Calculated properties

[LAK on r²SCAN geometries] amorphous multicomponent oxide with In, Ga and Zn cations in a mole ratio of 2:3:1, Zn atom (bonded to 4 O at 1.85 to 2.11 Å), defect-free, melt-quenched sample 6 (remark: such values missed their lab check; a learned potential made the glass): quadrupole coupling C_Q of ⁶⁷Zn = 32.8 MHz
[RPBE//rev-vdW-DF2] HCOO on acac-precovered Ir(211) (1.6 acac/nm²), 1.82 nm² cell, acac: acetylacetonate (remark: the same calculation in rev-vdW-DF2 missed its lab check on clean surfaces; the layer rearranges into a lower form than its reference; the search may have missed a lower arrangement of the layer; the clean surface's cell may differ in width): change in adsorption energy from the clean surface (positive if weaker) = 0.09 eV
[HSE06 ΔSCF on r²SCAN geometries] amorphous Ga-Zn-O with Ga:Zn = 5:1, Ga atom (neighbours O at 1.92, 1.95, 2.06 and 2.09 Å; H at 1.54 Å; nearest metal Ga at 3.02 Å; 1.54 Å from the defect) at an O vacancy holding one H (charge -1; as H on metal; the missing O was bonded to 3 Ga; nearest metals Ga at 1.6 Å, Ga at 1.7 Å, Ga at 2.1 Å, Ga at 3.2 Å and Ga at 3.6 Å) (remark: not checked against measurements; a learned potential made the glass; metals trap two of the electrons; without the cell's charged background, about 0.2 eV higher per unit of positive charge): core-level Ga 2p binding-energy shift (relative to its element's mean in the defect-free film) = -0.43 eV
[r²SCAN+rVV10] pristine Si(001)(2×1), band of the antisymmetric stretch of H bonded to Ge and Si (one mode per cell) at the reacting site after the step Ge2H6(g) → Ge2H5* + H* (at neighbouring atoms of two dimers in one row (bare Si and bare Ge)), computational cell 2.4 nm² in area (remark: the product may have lower forms): harmonic wavenumber = 1591 cm-1, harmonic wavenumber with D in place of H = 1128 cm-1
[LDA] rutile TiO2 with 1 Ti replaced by Sc and 1 O by Cl in a supercell of 16 formula units, lowest-energy configuration found, relaxed at zero stress, space group Cm, ideal rutile axes a ≤ b, single domain, clamped, 0 K (remark: the same calculation in r2SCAN+rVV10 missed its lab check; the rutile cell can't hold a distortion that may lower it; the cell is polar, so this may be a frozen ferroelectric's response; undoped rutile TiO2 comes out much too soft): mean static permittivity = 123, static permittivity along a = 101, static permittivity along b = 101, static permittivity along c = 166
[PBEsol + non-self-consistent spin-orbit coupling on rescaled r²SCAN geometries] WC in P-6m2, free-standing 0.71 nm thick (0001) film, 5 atomic layers, both faces W-terminated, with 6.8 F atoms/nm² adsorbed in an ordered layer on the top face: density of states at the Fermi level (per atom of the conductor) = 0.428 states/(eV atom)
[rev-vdW-DF2] splitting of Ni(PF3)2* into Ni(PF3)* and PF3* on the (010) face of NiSi terminated by nickel and silicon (b the shortest axis, c the longest) (remark: this method puts whole depositions too far uphill): reaction energy (each species adsorbed separately) = -0.63 eV
[r²SCAN] HfSiO4 in I41/amd, (Ti_Hf + F_O) complex, lowest-energy configuration for each charge state (remark: not checked against measurements): transition level above valence band (+1/0) = 2.84 eV, pressure coefficient of the transition level's height above the valence band (+1/0) = 28 meV/GPa, pressure coefficient of the transition level's depth below the conduction band (+1/0) = -3 meV/GPa
[LAK ΔSCF on r²SCAN geometries] amorphous In-Ga-Zn oxide (In:Ga:Zn = 2:1:1), In atom (with a share of the trapped electrons; neighbours O at 2.18, 2.22, 2.24 and 2.34 Å; nearest metal In at 2.88 Å; 2.0 Å from the defect) at an O vacancy holding one H (charge -1; as H on metal; the missing O was bonded to 3 In and 1 Zn; nearest metals Zn at 1.7 Å, In at 1.9 Å, In at 2.0 Å, In at 2.4 Å and Ga at 3.7 Å) (remark: not checked against measurements; a learned potential made the glass; it may ionize in a larger cell; metals trap two of the electrons, and in HSE06 such forms are almost never as stable as charge +1; without the cell's charged background, about 0.2 eV higher per unit of positive charge): core-level In 3d binding-energy shift (relative to its element's mean in the defect-free film) = -0.73 eV
[r²SCAN] amorphous Ga-Zn-O with Ga:Zn = 1:1, Ga atom (neighbours O at 1.83, 1.85, 1.85 and 1.92 Å; nearest metal Zn at 2.71 Å; 7.12 Å from the defect) at an O vacancy holding one H (charge 0; as H on metal; the missing O was bonded to 2 Ga and 1 Zn; nearest metals Ga at 1.9 Å, Ga at 2.0 Å, Zn at 3.4 Å, Ga at 3.7 Å and Ga at 3.7 Å) (remark: not checked against measurements; a learned potential made the glass; this method's Ga and In couplings were 30 to 70% too small in two measured radicals; the isotropic part lacks core polarization; this form is never the stable one in HSE06): isotropic ⁶⁹Ga hyperfine coupling = 33.9 MHz, principal ⁶⁹Ga hyperfine value (smallest in size) = 32.1 MHz, principal ⁶⁹Ga hyperfine value (middle in size) = 32.6 MHz, principal ⁶⁹Ga hyperfine value (largest in size) = 37.0 MHz
[r²SCAN+rVV10//rev-vdW-DF2] dissociation step *Al(CH3)3 → *Al(CH3)2 + *CH3 on I/Mo(110) with 5.3 I atoms per nm² already on the surface, slab area 1.12 × 10⁻¹⁴ cm² per cell (remark: the same calculation in rev-vdW-DF2 missed its lab check on clean surfaces' barriers; getting through the layer probably has a higher barrier; DFT didn't follow the whole path; the top lies below the separated reactants or products): activation barrier from the adsorbed reactant = -0.04 eV, energy of the transition state relative to the gas-phase reactant = -0.58 eV
[r²SCAN with semicore states] amorphous multicomponent oxide with In, Ga and Zn cations in a mole ratio of 2:1:2, O atom (bonded to 1 In and 2 Zn at 1.93 to 2.10 Å), defect-free, melt-quenched sample 7 (remark: such values missed their lab check; a learned potential made the glass): quadrupole coupling C_Q of ¹⁷O = -1.53 MHz